cubic Zr-Ru-Ni-Mg compound ZrRuNiMg (F4̄3m, No. 216) (lattice fixed to that of ZrRuNiIn) was studied in HSE06 hybrid DFT, where its net moment equals 0.01 μB/atom.